First-principles data

crystal  space group  system  functional  remark  result
HfO2/SiO2 on Si(001)  -  Si atom (bonded to 1 O at 1.65 Å and 3 Si at 2.37 to 2.49 Å; 1.3 Å from the defect's centre; 0.4 Å into the Si from the Si/SiO2 interface at the channel's upper face) at an O vacancy (charge 0; 0.1 Å into the amorphous SiO2 from the Si/SiO2 interface at the channel's upper face) in a stack  r²SCAN ΔSCF on HSE06 geometries  atoms' shifts narrowly missed their lab check; one small model of the interface; the frozen core made Si's shifts 12% too large in test molecules  defect-induced shift in the Si 2p binding energy of the same atom -0.64 eV
amorphous Ga-Zn-O with Ga:Zn = 1:5  -  O atom (bonded to 4 Zn; 3.72 Å from the defect) at an O vacancy (charge +2; the missing O was bonded to 1 Ga and 3 Zn; nearest metals Zn at 2.2 Å, Zn at 2.4 Å, Zn at 2.8 Å, Ga at 2.9 Å and Ga at 3.1 Å)  r2SCAN meta-GGA  not checked against measurements; a learned potential made the glass; includes a lasting rearrangement of the glass; without the cell's charged background, about 0.2 eV higher per unit of positive charge; with the core hole its sign may differ  O 1s binding energy shift in the initial-state approximation, relative to the O mean in the pristine film 0.59 eV; initial-state chemical shift of the O 1s XPS binding energy from the same atom's defect-free value 0.03 eV
6L WS2 (AbA/CaC/AbA/BcB/AbA/BcB)  -  stacking notation starts at the bottom, capitals mark anions  r²SCAN+rVV10  not checked against measurements  layer-layer binding energy per vdW interface 22.39 meV Å⁻²
amorphous InGaZnO_x (In/Ga/Zn molar ratio 1/4/1)  -  O atom (of a hydroxyl; neighbours Ga at 1.94 Å (which has 5 O), In at 2.09 Å (5 O); H at 0.987 Å; 0.99 Å from the defect) at interstitial H (charge +1; as a hydroxyl; nearest metals Ga at 2.4 Å, Ga at 2.6 Å, In at 2.6 Å, Ga at 2.8 Å and Ga at 2.9 Å), broadened by 1 eV, energy scale aligned to the experimental peak of ZnO  r²SCAN with half a core hole  such values missed their lab check; a learned potential made the glass; includes a lasting rearrangement of the glass  photon energy at which the O K-edge absorption cross section first reaches 0.25 Mb 533.05 eV; center of gravity of the O K-edge absorption from 528 to 548 eV 540.59 eV; energy of the 1st of 3 peaks in the oxygen K-edge X-ray absorption spectrum 534.2 eV; O K-edge absorption peak energy (2nd of 3 peaks) 539.6 eV; O K-edge XAS peak energy E_peak (3rd of 3) 542.6 eV
ferroelectric o-phase (Pca21) Hf0.5Zr0.5O2 (001) layer between two grounded W (110) contacts  -  8 cation planes thick, ordered alloy, bcc W strained to fit the film, abrupt single-domain model, polarization counted from cubic fluorite, with Sc in place of all the outermost cations and 1/2 O removed for each outermost cation at its top interface, at the top electrode  TASK on r²SCAN+rVV10 geometries  the same calculation in r2SCAN+rVV10 missed its lab check; includes any change in the interface's bonding  n-type Schottky barrier for P away from the electrode relative to P toward it 1.73 eV
rhenium-doped R3m InGaZnO4 with a dopant concentration of 1.4×10²¹ cm⁻³ (11.1% of the indium sites)  -  periodically doped crystal, Ga and Zn segregated by layer, neutral dopants, cell held at the pristine r2SCAN size and shape, no spin-orbit interaction  r2SCAN meta-GGA  not checked against measurements  Re contribution to the conduction band minimum 2.3 %; conduction-band-edge spin splitting ΔEc (minority − majority) 0.008 eV
amorphous In-Zn-O with In:Zn = 2:1  -  In atom (bonded to 5 O; 3.41 Å from the defect) at an O vacancy holding one H (charge +1; as H on metal; the missing O was bonded to 1 In and 2 Zn; nearest metals Zn at 1.9 Å, In at 1.9 Å, Zn at 2.4 Å, In at 3.4 Å and In at 3.5 Å)  r2SCAN meta-GGA  not checked against measurements; a learned potential made the glass; without the cell's charged background, about 0.2 eV higher per unit of positive charge; with the core hole its sign may differ  In 1s binding energy shift in the initial-state approximation, relative to the In mean in the pristine film 0.40 eV; initial-state chemical shift of the In 1s XPS binding energy from the same atom's defect-free value 0.04 eV
otherwise hydrogen-covered silicon (110) surface  -  reaction SiHCl3(g) → SiHCl2* + Cl* (dissociative adsorption) at two top atoms that face each other across a trough (bare Si and bare Si), surface supercell of 1.25 nm²  rev-vdW-DF2//r²SCAN+rVV10  not checked against measurements  reactant adsorption energy (negative if bound) -0.31 eV; energy of the product relative to the separated reactants -2.23 eV
sublimation 1/2 Zr2(C8H20N2Si)4(s) → ZrC16H40N4Si2(g) (C8H20N2Si has SMILES CC(C)[N-][Si](C)(C)[N-]C(C)C)  -  molecular crystal, space group P21/c, Z = 4 in the primitive cell  r²SCAN+rVV10//rev-vdW-DF2  the same calculation in rev-vdW-DF2 missed its lab check on differences between like compounds  electronic sublimation energy (no vibrational corrections) 192.7 kJ/mol; heat of sublimation at 298 K (approximated as static energy − 2RT) 187.8 kJ/mol
tetragonal (P42/nmc) Hf0.25Zr0.75O2:Ba with Ba at a cation-site fraction of 3.12% and compensating V_O at an O-site fraction of 1.56%  -  unstressed, disorder represented by a single Zr24Hf7BaO63 quasirandom cell  r²SCAN+rVV10  not checked against measurements  shortest lattice parameter of the pseudocubic cell 5.104 angstrom; second-longest pseudocubic lattice parameter 5.111 angstrom; pseudocubic long-axis length 5.192 angstrom
wurtzite gallium mononitride  -  S replacing N next to an interstitial H atom, overall spin moment 1 μB when the defect charge is +1, 0 μB when it is 0, metastable arrangement when it is +1  r²SCAN + one-dimensional multiphonon theory with HSE06 coupling  one charge is never the lowest (negative U); the pair isn't bound at some charges; other routes probably dominate; such values missed their lab check badly, and real capture can be far faster  direct non-radiative multiphonon capture cross-section for electrons at 300 K, defect initially in charge state +1 2.7e-14 cm²
the second transition state in the aqueous cleavage of the Si-O bond of Si(CH3)(OH)2-OSiH3 (a cluster model of a low-k organosilicate) by H3PO4  -  1 further explicit water, etchant at 1 mol/L, associative path; at this point: Si-O breaks  B3LYP-D4/C-PCM  -  Si–O_LG distance (LG: leaving group) 2.251 angstrom; magnitude of the imaginary frequency ν‡ 61 1/cm
interstitial H near the interface of SiO2 on Si(111)  -  0.1 Å into the amorphous SiO2 from interface 1, bonded to 2 Si at charge +1, bonded to 1 Si at charge -1  r2SCAN meta-GGA  one site in one model; the same calculation in HSE06 missed its lab check  effective correlation energy U for defect charge q = 0 0.06 eV
TS-1 of the aqueous Si–N bond cleavage of Si(NH2)(OH)2–NH2 (cluster representing Si3N4) by HF2⁻ with NH4⁺  -  3 further explicit waters, etchant at 1 mol/L, its parts already together, associative path; at this point: Si-F forms  B3LYP-D4/C-PCM  -  Si–N_LG distance (LG: leaving group) 1.866 angstrom; magnitude of the imaginary frequency ν‡ 103 1/cm; Si···F distance for the bond being formed 2.470 angstrom; bond angle between the attacking and departing groups 174 °
gas-phase dissociative electron attachment e⁻ + LaCl2(OtBu) → LaCl(OtBu) + Cl⁻  -  -  ωB97M-V//ωB97X-D3(BJ)  not checked against measurements  minimum energy thermochemically required for the reaction at 0 K 1.81 eV
Ru(10-10) at a terrace loading of 6.5 Cl/nm²  -  etch step *RuO2Cl + *Cl → RuO2Cl2(g) (the Ru is an adatom, and takes Cl from the terrace), cell area 0.92 nm²  r²SCAN+rVV10  r2SCAN+rVV10's magnetism here may be an artefact; the saddle may be that of another motion  ΔZPE of the barrier -0.02 eV
cubic gallium monoarsenide (GaAs)  F-43m  Te_As at the As core of the vacancy-type Frank partial dislocation, Burgers vector b = 1/3⟨111⟩, dislocation line ∥ ⟨110⟩, stacking fault plane (111), most stable core found, defect spacing along the line 16.0 Å  r2SCAN meta-GGA  this method missed its lab check in Si; includes the potential of a charged line, which depends on the cell  binding energy to the dislocation (positive = attractive) at a Fermi level 0.09 eV above the VBM 0.62 eV; binding energy to the dislocation (positive = attractive) at a Fermi level 0.85 eV above the VBM 1.25 eV
amorphous InGaZnO_x (In/Ga/Zn molar ratio 1/1/4)  -  Ga atom (bonded to 4 O and 1 H; to 5 O without the defect; 1.85 Å from the defect) at an O vacancy with one H 3.8 Å away (charge -1; as H on metal; the missing O was bonded to 1 In, 1 Ga and 2 Zn; the metals nearest to the vacant site are Zn at 1.6 Å, In at 1.6 Å, Zn at 2.1 Å, Zn at 2.4 Å and Ga at 2.9 Å)  r2SCAN meta-GGA  such values missed their lab check; a learned potential made the glass; it may ionize in a larger cell; metals trap two of the electrons, and in HSE06 such forms are almost never as stable as charge +1  quadrupole interaction constant C_Q of the ⁷¹Ga nucleus -18.2 MHz; asymmetry parameter of the nuclear quadrupole interaction 0.33
isolated Pb atom on substrate-free 1T-HfSe2 single layer with a cross-layer Se vacancy pair on nearest-neighbour top and bottom sites  -  -  HSE06+rVV10 on r²SCAN+rVV10 geometries  the same calculation in r2SCAN+rVV10 missed its lab check; the empty opening is metastable  −ΔE_ads at the most stable site, relative to the free atom 2.96 eV; energy at the most stable site relative to an adatom on the pristine sheet -1.05 eV
initially bare (110)-oriented rutile SnO2 after a surface uptake of 2.3 × 10¹⁴ HF/cm²  -  cell area 1.29 nm²  r²SCAN+rVV10  from a provisional projection; sensitive to the slab's thickness  initial mean ICOHP of intact O–Sn backbonds, surface O later bonded to 1 added H -6.07 eV; avg. ICOHP (O–Sn back bonds, intact), after modification, surface O bound to 1 added H -4.21 eV
GaF3(01-12) at its fivefold site  -  reaction Ga(C2H5)2* + F* → Ga vacancy + GaF(C2H5)2(g) at a top Ga atom (originally bonded to 5 F), 2.01 nm² cell  rev-vdW-DF2//r²SCAN+rVV10  not checked against measurements; a state may be metastable  desorption energy of the volatile etch product 2.23 eV
alpha-quartz silicon(IV) oxide  P3221  Al replacing Si next to C replacing Si, total magnetic moment 1 μB for q = 0 and 0 μB for q = -1  HISS  other motions may carry the capture; the carrier changes its orbital on the way; one vibration describes it poorly; such barriers missed their lab check, and real ones can be far lower  Marcus activation energy for electron capture by the defect in charge state 0 1.67 eV
the aqueous cleavage of the Si-C bond of Si(OH)F2-CH2SiH3 (a cluster model of SiC or SiCO) by two HF  -  3 further explicit waters, etchant at 1 mol/L, its parts already together, a second alternative to the lowest path found, associative path  DLPNO-CCSD(T)/CBS//B3LYP-D4 plus ωB97M-V/SMD solvation  this method missed its lab check  maximum Gibbs energy rise from the reactants or any minimum to a later transition state at 25 °C 157.3 kJ/mol
cubic zirconium(III) nitride (ZrN)  Fm-3m  vacancy-mediated migration of Os, substituting for N, as a complex with a vacant N site  optB86b-vdW on r²SCAN geometries  not checked against measurements  solute–vacancy binding enthalpy at 0 K (positive when the pair is bound) 0.03 eV
gaseous TiCp(NMe2)3  -  name: (cyclopentadienyl)tris(dimethylamido)titanium  G0W0@ωB97X-D3(BJ)//ωB97X-D3(BJ)  not checked against measurements  vertical ionization energy from occupied level 13 (counted from the HOMO, degenerate levels as one) 15.2 eV; vertical ionization energy from occupied level 14 (counted from the HOMO, degenerate levels as one) 15.5 eV; vertical ionization energy from occupied level 15 (counted from the HOMO, degenerate levels as one) 17.4 eV; vertical ionization energy from occupied level 16 (counted from the HOMO, degenerate levels as one) 17.8 eV; vertical ionization energy from occupied level 17 (counted from the HOMO, degenerate levels as one) 19.4 eV; vertical ionization energy from occupied level 18 (counted from the HOMO, degenerate levels as one) 22.3 eV
diamond(100)-(2×1), with one H on each dimer atom  -  etch step (*C)2(*CH)CH + NF2(g) → (*C)2(*CH)C• + NHF2(g) (NF2• taking H), 1.01 nm² cell  HSE06-D3(BJ)//r²SCAN+rVV10 with a CCSD(T) cluster correction  not checked against measurements; the product is barely a minimum  final-state energy relative to the separated reactants (products still adsorbed) 1.02 eV; energy required to desorb the volatile reaction product 0.32 eV
amorphous ZrF4  -  reaction Zr(NMe2)3* + F* + Ga(NMe2)3(g) → Zr(NMe2)4* + GaF(NMe2)2(g) at a top Zr atom (originally bonded to 6 F), 1.39 nm² cell  RPBE//r²SCAN+rVV10  not checked against measurements; a state may be metastable; one site of one small amorphous model  ligand uptake energy (negative = exothermic) 1.04 eV
In on Hf's site near the interface of amorphous HfO2 on amorphous InGa3Zn2O8  -  0.6 Å into the amorphous HfO2 from interface 2, at a site bonded to 6 O  HSE06 hybrid DFT  one site in one model; a metastable level; includes a wider rearrangement of the stack; involves a charge at which the stack's own anions bond to each other; not converged with the cell's size; this method missed its lab check  Et − Ev (+1/0), a-InGa3Zn2O8 2.26 eV; energy from the +1/0 transition level up to the amorphous InGa3Zn2O8 CBM 0.60 eV; Et − Ev (+1/0), a-HfO2 2.19 eV; energy from the +1/0 transition level up to the amorphous HfO2 CBM 3.36 eV
amorphous InGaZnO_x (In/Ga/Zn molar ratio 10/1/1)  -  In atom (with a share of the trapped electrons; neighbours O at 2.06, 2.16, 2.18 and 2.43 Å; nearest metal In at 2.85 Å; 2.09 Å from the defect) at an O vacancy holding one H (charge -1; as H on metal; the missing O was bonded to 3 In and 1 Zn; nearest metals In at 2.1 Å, In at 2.1 Å, Zn at 2.2 Å, In at 2.6 Å and Zn at 3.7 Å)  r²SCAN ΔSCF  not checked against measurements; a learned potential made the glass; it may ionize in a larger cell; metals trap two of the electrons, and in HSE06 such forms are almost never as stable as charge +1; without the cell's charged background, about 0.2 eV higher per unit of positive charge  core-electron binding energy shift ΔCEBE of In 3d from the In mean in the defect-free film -0.32 eV
SiH2Cl2* → SiHCl2* + H* over RuSi(110) in the CsCl structure type, Ru/Si-terminated, carrying 3.1 PF3/nm²  -  A = 0.97 nm²  rev-vdW-DF2  this method missed its lab check on clean surfaces' barriers; it may split as it lands  ETS − EIS, with the adsorbed reactant as initial state 0.22 eV
*SiH2(CH3)2 → *SiH(CH3)2 + *H over W(110)  -  -  RPBE//rev-vdW-DF2  not checked against measurements  reaction energy for separately adsorbed reactants and products -0.25 eV
bare Ge(100) slab with p(2×2) dimer buckling  -  N atom (in C6H14N; bonded to 2 C, and to Ge of the surface) of the adsorbed product of the step SiH3(NiPr2) → SiH3* + NiPr2*, surface coverage 0.78 nm⁻²  r²SCAN ΔSCF on r²SCAN+rVV10 geometries  its lab check passed, but had no case like this; the product may have lower forms  N 1s core ionization energy (relative to the vacuum level of the surface with no adsorbate, calibrated using one experimental peak) 402.32 eV